Calculated properties

According to DD-r2SCANH, potassium cadmium bismuth chloride (KCdBiCl6) in P312 has a calculated max. energy gap near EF of 6.686 eV and a calculated HOMO-LUMO gap of 6.686 eV.